First-principles data

orthorhombic Cu2LaPt3 (Cmmm) by GGA-PBEsol → atomic volume 17.0 Å^3/atom